DFT results

According to PBEsol, Ba1 H4 Mg1 in Cmcm has a formation energy per atom of -0.4 eV atom⁻¹.